Simulation summary

| formula | symmetry | system | theory | local magnetic moment on Pt in the most stable configuration [Bohr magnetons] | relaxation volume in the lowest-energy state [Å^3] | nearest platinum-boron separation in the lowest-energy state [Å] | nearest platinum-hafnium separation in the lowest-energy state [Å] |
|---|---|---|---|---|---|---|---|
| HfB2 | P6/mmm | interstitial Pt (Pt_i) diffusion | r2SCAN | 0 | 30.5 | 2.05 | 2.64 |